Calculated properties

Compound	Space group	Functional	Bulk modulus K [GPa]
In2ZnLaAg	I4mm	SevenNet-0 (machine-learned potential)	58
AlIn2P2As	Cm	SevenNet-l3i5+D3(BJ) (machine-learned potential)	62
CsCa2TaO5	Immm	CAM-B3LYP	117
MoCaN2	P6_3/mmc	DFT (PBEsol)	237